* Ru(0001), with a full layer of H in fcc hollows, F atom (bonded to C; one of 2 alike) of intact adsorbed CF2, coverage 0.99 per nm²: RPBE ΔSCF on r²SCAN+rVV10 geometries (remark: not checked against measurements; at best metastable, as a reacted form is lower; a bond of the surface opens) F 1s binding energy shift relative to F bonded to C in gas-phase CF2 (work function of the adsorbate-free surface added) -4.75 eV
* clean (110) surface of molybdenum, F atom (bonded to C; F-C 1.38 Å; one of 3 alike) of intact adsorbed hexafluoroacetylacetone (enol), 0.89 nm⁻² coverage: r²SCAN ΔSCF on r²SCAN+rVV10 geometries (remark: not checked against measurements) core-level F 1s binding-energy shift (relative to F bonded to C in gaseous Hhfac, a mean over 3 such atoms, after adding the adsorbate-free surface's work function) -2.34 eV, initial-state part of the F 1s shift (relative to F bonded to C in gaseous Hhfac, a mean over 3 such atoms, after adding the adsorbate-free surface's work function) 0.28 eV, final-state (screening) part of the F 1s shift (relative to F bonded to C in gaseous Hhfac, a mean over 3 such atoms, after adding the adsorbate-free surface's work function) -2.62 eV
* pristine α-Al2O3(0001), F atom (bonded to Al of the surface) of reacted SF4 (split into F3S (on O) and F (on Al)), 0.73 nm⁻² coverage: HSE06 ΔSCF on r²SCAN+rVV10 geometries (remark: not checked against measurements; other products may be lower) core-level F 1s binding-energy shift relative to F bonded to S in gaseous SF4, a mean over 4 such atoms -4.52 eV